Calculated properties

SrAsP in Pna21
functional: hybrid DFT (HSE06)
volume per atom: 29.5 Å^3/atom

NbMnAl in P63/mmc, spins alternating (0001) planes
functional: DFT (r2SCAN)
N(E) within ~0.4 eV of EF: 1.048 states/eV per atom
highest spin moment of any atom: 3.390 μB
energy relative to the FM-initialized state: 492.0 meV per Mn atom

Pt4Cu3Sn in I4/mmm
functional: DFT (PBEsol)
bulk modulus: 216 GPa

Sr4Hf3O10 in I4/mmm
functional: TM
calculated min. direct gap: 4.023 eV